Calculated properties

compound, symmetry, case, functional, remark, result
hexagonal La2O3, P-3m1, "Al on La's site next to Al on La's site, charge 0, Ci but nearly C2h symmetry, atom: the other of the defect's two Al, with 4 O and 1 Al as neighbours", r2SCAN, -, on-site IFC along the stiffest principal axis (rest of the lattice fixed) 28.8 eV/Å²; middle eigenvalue of the on-site force-constant matrix with all other atoms held fixed 27.6 eV/Å²; on-site force constant along the softest direction (all other atoms fixed) 16.3 eV/Å²
monoclinic zirconia, P2_1/c, "Li-on-Zr substitution, charge -1, C1 symmetry, atom: the defect's Li, with 5 O as neighbours", r2SCAN, -, on-site IFC along the stiffest principal axis (rest of the lattice fixed) 4.19 eV/Å²; middle eigenvalue of the on-site force-constant matrix with all other atoms held fixed 2.66 eV/Å²; on-site force constant along the softest direction (all other atoms fixed) 1.56 eV/Å²
cubic yttrium oxide, -, "Hf-H pair (Hf_{Y}–H_{i}), charge -1, C1 symmetry, atom: the defect's H, with 4 Y and 6 O as neighbours", r2SCAN, -, "on-site IFC along the stiffest principal axis (rest of the lattice fixed) 5.02 eV/Å²; middle eigenvalue of the on-site force-constant matrix with all other atoms held fixed 4.47 eV/Å²; on-site force constant along the softest direction (all other atoms fixed) 3.10 eV/Å²; ΔZPE (H − D, harmonic approximation) 57 meV"
BN, F-43m, "C on N's site next to interstitial H, charge 0, Cs symmetry, atom: the defect's C, with 1 H and 4 B as neighbours", r2SCAN, -, on-site IFC along the stiffest principal axis (rest of the lattice fixed) 64.9 eV/Å²; middle eigenvalue of the on-site force-constant matrix with all other atoms held fixed 46.7 eV/Å²; on-site force constant along the softest direction (all other atoms fixed) 21.4 eV/Å²
beta-gallium oxide, -, "Be-S pair (Be_{Ga}–S_{O}), charge +1, at a 4-fold site of Ga and a 3-fold site of O, C1 symmetry, atom: the defect's S, with 1 O, 1 Be and 2 Ga as neighbours", r2SCAN, -, on-site IFC along the stiffest principal axis (rest of the lattice fixed) 22.5 eV/Å²; middle eigenvalue of the on-site force-constant matrix with all other atoms held fixed 16.6 eV/Å²; on-site force constant along the softest direction (all other atoms fixed) 10.5 eV/Å²
zinc-blende GaAs, F-43m, "C on As's site next to S on As's site, charge 0, Cs symmetry, atom: the defect's C, with 4 Ga as neighbours", r2SCAN, -, on-site IFC along the stiffest principal axis (rest of the lattice fixed) 14.1 eV/Å²; middle eigenvalue of the on-site force-constant matrix with all other atoms held fixed 13.3 eV/Å²; on-site force constant along the softest direction (all other atoms fixed) 12.1 eV/Å²
wurtzite gallium nitride, P6_3mc, "F-Mn pair (F_{N}–Mn_{Ga}), charge +1, Cs symmetry, atom: the defect's F, with 3 Ga and 1 Mn as neighbours", r2SCAN, -, on-site IFC along the stiffest principal axis (rest of the lattice fixed) 4.78 eV/Å²; middle eigenvalue of the on-site force-constant matrix with all other atoms held fixed 4.53 eV/Å²; on-site force constant along the softest direction (all other atoms fixed) 3.94 eV/Å²
α-Al2O3, R-3c, "Si on Al's site next to a vacancy of Al, charge +1, C3 symmetry, atom: the defect's Si, with 6 O as neighbours", r2SCAN, the ground state's spin is unsure, on-site IFC along the stiffest principal axis (rest of the lattice fixed) 26.1 eV/Å²; middle eigenvalue of the on-site force-constant matrix with all other atoms held fixed 24.9 eV/Å²; on-site force constant along the softest direction (all other atoms fixed) 21.8 eV/Å²
fluorite calcium fluoride, -, "O-O pair (O_{F}–O_{F}), charge +1, D2h symmetry, atom: one of the defect's two O, with 1 O, 4 Ca and 4 F as neighbours", r2SCAN, -, on-site IFC along the stiffest principal axis (rest of the lattice fixed) 41.6 eV/Å²; middle eigenvalue of the on-site force-constant matrix with all other atoms held fixed 8.54 eV/Å²; on-site force constant along the softest direction (all other atoms fixed) 2.35 eV/Å²
CuAu-I ordered InGaAs2, -, "S-Zn pair (S_{As}–Zn_{Ga}), In and Ga in alternate (001) planes (the real alloy is mostly random), charge 0, Cs symmetry, atom: the defect's S, with 1 Ga, 1 Zn and 2 In as neighbours", r2SCAN, -, on-site IFC along the stiffest principal axis (rest of the lattice fixed) 7.31 eV/Å²; middle eigenvalue of the on-site force-constant matrix with all other atoms held fixed 6.49 eV/Å²; on-site force constant along the softest direction (all other atoms fixed) 4.69 eV/Å²
bixbyite scandium oxide, -, "Mg-H pair (Mg_{Sc}–H_{i}), charge 0, C1 symmetry, atom: the defect's Mg, with 1 H and 6 O as neighbours", r2SCAN, -, on-site IFC along the stiffest principal axis (rest of the lattice fixed) 11.3 eV/Å²; middle eigenvalue of the on-site force-constant matrix with all other atoms held fixed 9.92 eV/Å²; on-site force constant along the softest direction (all other atoms fixed) 8.50 eV/Å²
3C-SiC, F-43m, "N on C's site next to interstitial H, 3C polytype, charge 0, C2v symmetry, atom: the defect's N, with 4 Si and 1 H as neighbours", r2SCAN, -, on-site IFC along the stiffest principal axis (rest of the lattice fixed) 21.3 eV/Å²; middle eigenvalue of the on-site force-constant matrix with all other atoms held fixed 21.1 eV/Å²; on-site force constant along the softest direction (all other atoms fixed) 16.1 eV/Å²
cubic zinc sulfide, -, "Al-H pair (Al_{Zn}–H_{i}), charge 0, C3v symmetry, atom: the defect's Al, with 1 H and 4 S as neighbours", r2SCAN, -, on-site IFC along the stiffest principal axis (rest of the lattice fixed) 12.1 eV/Å²; middle eigenvalue of the on-site force-constant matrix with all other atoms held fixed 12.1 eV/Å²; on-site force constant along the softest direction (all other atoms fixed) 11.2 eV/Å²
diamond-cubic germanium, -, "N-N pair (N_{Ge}–N_{Ge}), at the measured lattice, charge 0, D3d symmetry, atom: one of the defect's two N, with 3 Ge as neighbours", r2SCAN, a nearby empty level may soften the modes too much; the cell may be too small, on-site IFC along the stiffest principal axis (rest of the lattice fixed) 15.2 eV/Å²; middle eigenvalue of the on-site force-constant matrix with all other atoms held fixed 15.1 eV/Å²; on-site force constant along the softest direction (all other atoms fixed) 3.24 eV/Å²
zinc-blende SiGe, -, "P-O pair (P_{Ge}–O_{i}), an ordered alloy, charge +1, Cs symmetry, atom: the defect's P, with 4 Si and 1 O as neighbours", r2SCAN, -, on-site IFC along the stiffest principal axis (rest of the lattice fixed) 15.7 eV/Å²; middle eigenvalue of the on-site force-constant matrix with all other atoms held fixed 12.2 eV/Å²; on-site force constant along the softest direction (all other atoms fixed) 11.1 eV/Å²
diamond cubic Si, Fd-3m, "Al on Si's site next to interstitial Cr, charge 0, C3v symmetry, atom: the defect's Al, with 4 Si and 1 Cr as neighbours", r2SCAN, -, on-site IFC along the stiffest principal axis (rest of the lattice fixed) 18.8 eV/Å²; middle eigenvalue of the on-site force-constant matrix with all other atoms held fixed 7.67 eV/Å²; on-site force constant along the softest direction (all other atoms fixed) 7.50 eV/Å²
zinc-blende aluminum arsenide, F-43m, "O-vacancy pair (O_{As}–V_{Al}), charge 0, C3v symmetry, atom: the defect's O, with 3 Al as neighbours", r2SCAN, the ground state's spin is unsure, on-site IFC along the stiffest principal axis (rest of the lattice fixed) 10.8 eV/Å²; middle eigenvalue of the on-site force-constant matrix with all other atoms held fixed 10.8 eV/Å²; on-site force constant along the softest direction (all other atoms fixed) 5.89 eV/Å²
ferroelectric orthorhombic hafnium oxide, -, "Y-H pair (Y_{Hf}–H_{i}), charge -2, C1 symmetry, atom: the defect's H, with 2 Hf, 5 O and 1 Y as neighbours", r2SCAN, -, "on-site IFC along the stiffest principal axis (rest of the lattice fixed) 8.21 eV/Å²; middle eigenvalue of the on-site force-constant matrix with all other atoms held fixed 5.49 eV/Å²; on-site force constant along the softest direction (all other atoms fixed) 4.50 eV/Å²; ΔZPE (H − D, harmonic approximation) 68 meV"